Calculated properties

At the DFT (LDA) level, Ta3W2V in P4/mmm shows a density of states within about 0.2 eV of the Fermi energy of 1.043 states/eV per atom.
According to DFT (PBEsol), Hf2CrN3 in Immm (-1.5% biaxial strain in the (001) plane) has a density of states within about 0.2 eV of the Fermi energy of 0.308 states/eV per atom, a spin polarization near the Fermi level of -21.87 %, a maximum local spin moment of 2.071 Bohr magnetons and a mean biaxial stress (tension positive) of -8.095 GPa.
According to HISS, ZnLaSn in I4/mmm (on the lattice of MgLaSn) (remark: doubtful: the average over energy may be far from the value at the Fermi level itself, and can even change the other way) has a density of states within about 0.2 eV of the Fermi energy of 0.316 states/eV per atom.
According to DFT (PBEsol), MoAl in Pmma (on the lattice of MoPt) has a density of states within about 0.2 eV of the Fermi energy of 0.570 states/eV per atom, a Fermi velocity averaged over the Fermi surface of 5.391 10⁵ m/s, a direction-averaged Drude plasma frequency of 5.924 eV and a directionally averaged resistivity–mean free path product of 8.692 10⁻¹⁶ Ω m².
According to DFT (PBEsol), TiZrCu2 in P4mm (on the lattice of HfZrCu2) has a density of states within about 0.2 eV of the Fermi energy of 0.679 states/eV per atom and a Fermi velocity averaged over the Fermi surface of 3.860 10⁵ m/s.
At the DFT (PBEsol) level, ScNb2Zn6 in P6/mmm shows a density of states within about 0.2 eV of the Fermi energy of 0.656 states/eV per atom, a Hill-averaged shear modulus GH of 81.27 GPa, a Young's modulus (Voigt–Reuss–Hill average) of 201.1 GPa, a C11 of 246.7 GPa, a C12 of 72.40 GPa and a C13 of 77.80 GPa.
At the DFT (PBEsol) level, TiRu2RhAl2 in Cmmm shows a density of states within about 0.2 eV of the Fermi energy of 0.415 states/eV per atom.
According to DFT (LDA), MnAg2AuS4 in I-42m (+0.5% biaxial strain in the (001) plane) has a density of states within about 0.2 eV of the Fermi energy of 0.463 states/eV per atom, a spin polarization near the Fermi level of 63.23 % and a maximum local spin moment of 2.246 Bohr magnetons.